{"formula": "O vacancy capturing one H in amorphous In-Sc-O (In:Sc = 5:1)", "xc": "HISS", "remark": "a learned potential made the glass; not checked against measurements; in r2SCAN it would probably ionise first at some sites", "standard deviation over sites of the lowest single-hop barrier, charge +1, from H on metal to a hydroxyl [eV]": 0.30}
{"formula": "interstitial chlorine in amorphous indium gallium zinc oxide (In:Ga:Zn = 5:1:3)", "xc": "DD-PBE0", "remark": "a learned potential made the glass; not checked against measurements; a lower hop is often missed; one hop doesn't show how mobile it is", "spread (standard deviation) across sites of the lowest one-hop diffusion barrier of Cl, charge -1 [eV]": 0.82}
{"formula": "an O vacancy holding two H in amorphous Ga-Zn oxide (Ga:Zn = 1:1)", "xc": "DD-PBE0", "remark": "a learned potential made the glass; not checked against measurements", "σ over sites of the lowest single-hop ΔE‡ for 2 M–H → M–H + OH at q = 0 [eV]": 0.12}
{"formula": "an O vacancy holding one H in amorphous In-Si oxide (In:Si = 14:1)", "xc": "HISS", "remark": "a learned potential made the glass; not checked against measurements; in r2SCAN it would probably ionise first at some sites", "standard deviation over sites of the lowest single-hop barrier, charge +1, from H on metal to a hydroxyl [eV]": 0.25, "standard deviation of the minimum single-jump activation energy across sites (H hopping among metals, charge +1) [eV]": 0.34}